DFT results

We ran r2SCAN + T-matrix and Boltzmann transport on yttrium incorporated on the aluminum sublattice (Y_Al) in corundum (Al2O3) (charge state 0, orientational average) (remark: this method missed its lab check) and found that its κL at 300 K with 1 × 10¹⁷ defects/cm³ is 39.5 W/mK, its 300 K lattice thermal conductivity at a defect density of 1E18 cm-3 is 39.2 W/mK, its lattice thermal conductivity at 300 K for a defect concentration of 1 × 10¹⁹ cm⁻³ is 37.1 W/mK, its 300 K lattice thermal conductivity at a defect density of 1E20 cm-3 is 28.1 W/mK and its lattice thermal conductivity at 300 K for a defect concentration of 1 × 10²¹ cm⁻³ is 13.6 W/mK.
We ran PBEsol (partly with r2SCAN force constants) + T-matrix and Boltzmann transport on sulfur incorporated on the oxygen sublattice (S_O) in monoclinic Ga2O3 (three-coordinate oxygen site adjoining two Ga-centered octahedra, 1 × 10^20 neutral defects per cm³, a > c > b setting) (remark: the same calculation in r2SCAN missed its lab check) and found that its lattice thermal conductivity along the a axis at 300 K is 12.1 W/mK, its lattice thermal conductivity along the b axis at 300 K is 19.5 W/mK and its lattice thermal conductivity perpendicular to the ab plane at 300 K is 15.9 W/mK.
When sodium incorporated on the indium sublattice (Na_In) in zinc blende InP [F-43m] (q = -2, n_def = 1 × 10²⁰ cm⁻³, no scattering by free carriers) is calculated with r2SCAN + T-matrix and Boltzmann transport (remark: this method missed its lab check on dopants that give free carriers; the defect's scattering is probably a little low), the lattice thermal conductivity at 300 K with a boundary scattering length of 20 nm is 3.44 W/mK, the lattice thermal conductivity at 300 K with a boundary scattering length of 100 nm is 6.67 W/mK and the lattice thermal conductivity at 300 K with a boundary scattering length of 1000 nm is 11.3 W/mK.
We ran HSE06 (partly with r2SCAN force constants) + T-matrix and Boltzmann transport on gadolinium incorporated on the magnesium sublattice (Gd_Mg) in MgO [Fm-3m] (defects of charge +1, ignoring scattering from mobile carriers) (remark: the same calculation in r2SCAN missed its lab check on dopants that give free carriers; the defect's scattering is probably a little low) and found that its κL at 300 K with 1 × 10¹⁷ defects/cm³ is 54.8 W/mK, its 300 K lattice thermal conductivity at a defect density of 1E18 cm-3 is 54.4 W/mK, its lattice thermal conductivity at 300 K for a defect concentration of 1 × 10¹⁹ cm⁻³ is 51.1 W/mK, its 300 K lattice thermal conductivity at a defect density of 1E20 cm-3 is 36.2 W/mK and its lattice thermal conductivity at 300 K for a defect concentration of 1 × 10²¹ cm⁻³ is 14.0 W/mK.
We ran PBEsol (partly with r2SCAN force constants) + T-matrix and Boltzmann transport on zirconium incorporated on the silicon sublattice (Zr_Si) in zinc blende GeSi (ordered structure, neutral charge state, off-center Zr, defect concentration 1×10²⁰ cm⁻³) (remark: the same calculation in r2SCAN missed its lab check; from a small supercell, whose images affect the defect strongly; the real, disordered material conducts heat much less well) and found that its lattice thermal conductivity κL at 300 K in the mass-only approximation for defect scattering is 66.4 W/mK and its lattice thermal conductivity at 300 K with defect scattering from force-constant changes only is 36.4 W/mK.
We ran HSE06 (partly with r2SCAN force constants) + T-matrix and Boltzmann transport on tellurium incorporated on the carbon sublattice (Te_C) in 3C-SiC (1 × 10²⁰ cm⁻³ defects in the +1 charge state, 1 unpaired electron each, excluding scattering by free carriers) (remark: the same calculation in r2SCAN missed its lab check on dopants that give free carriers; the defect's scattering is probably a little low; leaves out scattering by the defect's spin or reorientation; may not be converged in the phonon mesh) and found that its lattice thermal conductivity at 300 K with defect scattering from force-constant changes only is 320 W/mK.
We ran PBEsol (partly with r2SCAN force constants) + T-matrix and Boltzmann transport on phosphorus incorporated on the antimony sublattice (P_Sb) in GaSb-I (zero net charge) (remark: the same calculation in r2SCAN missed its lab check; the host's gap nearly or wholly closes in this functional) and found that its κL at 300 K with 1 × 10¹⁷ defects/cm³ is 29.9 W/mK, its 300 K lattice thermal conductivity at a defect density of 1E18 cm-3 is 29.8 W/mK, its lattice thermal conductivity at 300 K for a defect concentration of 1 × 10¹⁹ cm⁻³ is 28.6 W/mK, its 300 K lattice thermal conductivity at a defect density of 1E20 cm-3 is 21.6 W/mK and its lattice thermal conductivity at 300 K for a defect concentration of 1 × 10²¹ cm⁻³ is 9.97 W/mK.
We ran r2SCAN + T-matrix and Boltzmann transport on a substitutional cadmium dopant (Cd_C) in diamond (C) (q = -2, n_def = 1 × 10²⁰ cm⁻³, no scattering by free carriers) (remark: this method missed its lab check on dopants that give free carriers) and found that its lattice thermal conductivity at 300 K with a boundary scattering length of 20 nm is 60.9 W/mK, its lattice thermal conductivity at 300 K with a boundary scattering length of 100 nm is 159 W/mK and its lattice thermal conductivity at 300 K with a boundary scattering length of 1000 nm is 285 W/mK.
When H on P's site in zinc-blende AlP [F-43m] (charge +2, H relaxed off the site, no free-carrier scattering) is calculated with PBEsol (partly with r2SCAN force constants) + T-matrix and Boltzmann transport (remark: the same calculation in r2SCAN missed its lab check on dopants that give free carriers; the defect's scattering is probably a little low), the κL at 300 K with 1 × 10¹⁷ defects/cm³ is 82.4 W/mK, the 300 K lattice thermal conductivity at a defect density of 1E18 cm-3 is 80.2 W/mK, the lattice thermal conductivity at 300 K for a defect concentration of 1 × 10¹⁹ cm⁻³ is 65.9 W/mK, the 300 K lattice thermal conductivity at a defect density of 1E20 cm-3 is 33.0 W/mK and the lattice thermal conductivity at 300 K for a defect concentration of 1 × 10²¹ cm⁻³ is 11.2 W/mK.
We ran HSE06 (partly with r2SCAN force constants) + T-matrix and Boltzmann transport on antimony incorporated on the aluminum sublattice (Sb_Al) in w-AlN (defect charge q = 0, n_def = 1 × 10^20 cm^-3, orientation-averaged) (remark: the same calculation in r2SCAN missed its lab check) and found that its lattice thermal conductivity at 300 K with a boundary scattering length of 20 nm is 27.1 W/mK, its lattice thermal conductivity at 300 K with a boundary scattering length of 100 nm is 51.7 W/mK and its lattice thermal conductivity at 300 K with a boundary scattering length of 1000 nm is 72.4 W/mK.
When yttrium incorporated on the indium sublattice (Y_In) in GaInZnO4 [R3m] (charge-neutral defect, ordered configuration, averaged over crystal directions) is calculated with PBEsol (partly with r2SCAN force constants) + T-matrix and Boltzmann transport (remark: the same calculation in r2SCAN missed its lab check; the real, disordered material conducts heat much less well), the κL at 300 K with 1 × 10¹⁷ defects/cm³ is 23.2 W/mK, the 300 K lattice thermal conductivity at a defect density of 1E18 cm-3 is 23.2 W/mK, the lattice thermal conductivity at 300 K for a defect concentration of 1 × 10¹⁹ cm⁻³ is 23.2 W/mK, the 300 K lattice thermal conductivity at a defect density of 1E20 cm-3 is 22.6 W/mK and the lattice thermal conductivity at 300 K for a defect concentration of 1 × 10²¹ cm⁻³ is 19.3 W/mK.
We ran PBEsol (partly with r2SCAN force constants) + T-matrix and Boltzmann transport on arsenic incorporated on the nitrogen sublattice (As_N) in wurtzite GaN [P63mc] (charge state 0, orientational average) (remark: the same calculation in r2SCAN missed its lab check) and found that its κL at 300 K with 1 × 10¹⁷ defects/cm³ is 224 W/mK, its 300 K lattice thermal conductivity at a defect density of 1E18 cm-3 is 220 W/mK, its lattice thermal conductivity at 300 K for a defect concentration of 1 × 10¹⁹ cm⁻³ is 194 W/mK, its 300 K lattice thermal conductivity at a defect density of 1E20 cm-3 is 117 W/mK and its lattice thermal conductivity at 300 K for a defect concentration of 1 × 10²¹ cm⁻³ is 45.8 W/mK.
When diamond cubic Si [Fd-3m] is calculated with HSE06 (partly with r2SCAN force constants) + Boltzmann transport (3- and 4-phonon scattering) (remark: only informally compared with measurements), the κL (300 K, isotopically pure) is 185 W/mK.
We ran PBEsol (partly with r2SCAN force constants) + T-matrix and Boltzmann transport on nitrogen incorporated on the oxygen sublattice (N_O) in wurtzite BeO [P63mc] (neutral spin-1/2 defects at 1×10²⁰ cm⁻³, direction-averaged) (remark: the same calculation in r2SCAN missed its lab check; leaves out scattering by the defect's spin or reorientation) and found that its lattice thermal conductivity at 300 K with a boundary scattering length of 20 nm is 46.6 W/mK, its lattice thermal conductivity at 300 K with a boundary scattering length of 100 nm is 104 W/mK and its lattice thermal conductivity at 300 K with a boundary scattering length of 1000 nm is 158 W/mK.
We ran HSE06 (partly with r2SCAN force constants) + T-matrix and Boltzmann transport on chromium incorporated on the boron sublattice (Cr_B) in c-BAs (q = +1, S = 2/2, without phonon–carrier scattering, n_def = 1×10²⁰ cm⁻³) (remark: the same calculation in r2SCAN missed its lab check on dopants that give free carriers; leaves out scattering by the defect's spin or reorientation; from a small supercell, whose images affect the defect strongly) and found that its lattice thermal conductivity at 300 K with a boundary scattering length of 20 nm is 17.4 W/mK, its lattice thermal conductivity at 300 K with a boundary scattering length of 100 nm is 41.3 W/mK and its lattice thermal conductivity at 300 K with a boundary scattering length of 1000 nm is 71.2 W/mK.
When P on Al's site in AlSb [F-43m] (neutral) is calculated with HSE06 (partly with r2SCAN force constants) + T-matrix and Boltzmann transport (remark: the same calculation in r2SCAN missed its lab check; from a small supercell, whose images affect the defect strongly), the κL at 300 K with 1 × 10¹⁷ defects/cm³ is 68.0 W/mK, the 300 K lattice thermal conductivity at a defect density of 1E18 cm-3 is 63.7 W/mK, the lattice thermal conductivity at 300 K for a defect concentration of 1 × 10¹⁹ cm⁻³ is 45.7 W/mK, the 300 K lattice thermal conductivity at a defect density of 1E20 cm-3 is 18.4 W/mK and the lattice thermal conductivity at 300 K for a defect concentration of 1 × 10²¹ cm⁻³ is 4.95 W/mK.
When cobalt incorporated on the indium sublattice (Co_In) in bixbyite In2O3 [Ia-3] (S6 site of the In sublattice, no net charge) is calculated with HSE06 (partly with r2SCAN force constants) + T-matrix and Boltzmann transport (remark: the same calculation in r2SCAN missed its lab check), the κL at 300 K with 1 × 10¹⁷ defects/cm³ is 12.8 W/mK, the 300 K lattice thermal conductivity at a defect density of 1E18 cm-3 is 12.7 W/mK, the lattice thermal conductivity at 300 K for a defect concentration of 1 × 10¹⁹ cm⁻³ is 12.7 W/mK, the 300 K lattice thermal conductivity at a defect density of 1E20 cm-3 is 12.2 W/mK and the lattice thermal conductivity at 300 K for a defect concentration of 1 × 10²¹ cm⁻³ is 9.64 W/mK.
When a zinc interstitial defect (Zn_i) in Ge-I (neutral, defect concentration 1 × 10²⁰ cm⁻³) is calculated with r2SCAN + T-matrix and Boltzmann transport (remark: this method missed its lab check; sensitive to a small gap between the defect's levels), the LTC at 300 K with the defect modelled as massless and altering only the interatomic force constants is 40.5 W/mK.
We ran r2SCAN + T-matrix and Boltzmann transport on phosphorus incorporated on the boron sublattice (P_B) in cubic BN (defects of charge +2, ignoring scattering from mobile carriers) (remark: this method missed its lab check on dopants that give free carriers; the defect's scattering is probably a little low) and found that its κL at 300 K with 1 × 10¹⁷ defects/cm³ is 814 W/mK, its 300 K lattice thermal conductivity at a defect density of 1E18 cm-3 is 805 W/mK, its lattice thermal conductivity at 300 K for a defect concentration of 1 × 10¹⁹ cm⁻³ is 739 W/mK, its 300 K lattice thermal conductivity at a defect density of 1E20 cm-3 is 494 W/mK and its lattice thermal conductivity at 300 K for a defect concentration of 1 × 10²¹ cm⁻³ is 225 W/mK.
We ran r2SCAN + T-matrix and Boltzmann transport on scandium incorporated on the zinc sublattice (Sc_Zn) in wurtzite ZnO (q = +1, n_def = 1 × 10²⁰ cm⁻³, no scattering by free carriers) (remark: this method missed its lab check on dopants that give free carriers; the defect's scattering is probably a little low) and found that its κL (⊥ c, 300 K) is 41.0 W/mK and its phonon thermal conductivity parallel to the c-axis at T = 300 K is 41.2 W/mK.
When tin incorporated on the arsenic sublattice (Sn_As) in zinc blende AlAs [F-43m] (q = -1, n_def = 1 × 10²⁰ cm⁻³, no scattering by free carriers) is calculated with HSE06 (partly with r2SCAN force constants) + T-matrix and Boltzmann transport (remark: the same calculation in r2SCAN missed its lab check on dopants that give free carriers; the defect's scattering is probably a little low), the lattice thermal conductivity at 300 K with defect scattering from force-constant changes only is 61.6 W/mK.
When manganese incorporated on the gallium sublattice (Mn_Ga) in zinc blende GaAs [F-43m] (q = -1, S = 5/2, without phonon–carrier scattering, n_def = 1×10²⁰ cm⁻³) is calculated with HSE06 (partly with r2SCAN force constants) + T-matrix and Boltzmann transport (remark: the same calculation in r2SCAN missed its lab check on dopants that give free carriers; the defect's scattering is probably a little low; leaves out scattering by the defect's spin or reorientation), the lattice thermal conductivity at 300 K with defect scattering from force-constant changes only is 31.8 W/mK.
We ran PBEsol (partly with r2SCAN force constants) + T-matrix and Boltzmann transport on a fluorine interstitial defect (F_i) in cubic GaP (defects of charge -1, ignoring scattering from mobile carriers) (remark: the same calculation in r2SCAN missed its lab check on dopants that give free carriers; the defect's scattering is probably a little low) and found that its κL at 300 K with 1 × 10¹⁷ defects/cm³ is 96.7 W/mK, its 300 K lattice thermal conductivity at a defect density of 1E18 cm-3 is 94.5 W/mK, its lattice thermal conductivity at 300 K for a defect concentration of 1 × 10¹⁹ cm⁻³ is 80.3 W/mK, its 300 K lattice thermal conductivity at a defect density of 1E20 cm-3 is 47.4 W/mK and its lattice thermal conductivity at 300 K for a defect concentration of 1 × 10²¹ cm⁻³ is 20.7 W/mK.
When Fe on Si's site in beta-Si3N4 [P63/m] (charge -1, 5 unpaired electrons, no free-carrier scattering, averaged over directions) is calculated with HSE06 (partly with r2SCAN force constants) + T-matrix and Boltzmann transport (remark: the same calculation in r2SCAN missed its lab check on dopants that give free carriers; the defect's scattering is probably a little low; leaves out scattering by the defect's spin or reorientation; this method makes the pure crystal's conductivity far too high), the κL at 300 K with 1 × 10¹⁷ defects/cm³ is 204 W/mK, the 300 K lattice thermal conductivity at a defect density of 1E18 cm-3 is 200 W/mK, the lattice thermal conductivity at 300 K for a defect concentration of 1 × 10¹⁹ cm⁻³ is 170 W/mK, the 300 K lattice thermal conductivity at a defect density of 1E20 cm-3 is 94.7 W/mK and the lattice thermal conductivity at 300 K for a defect concentration of 1 × 10²¹ cm⁻³ is 39.0 W/mK.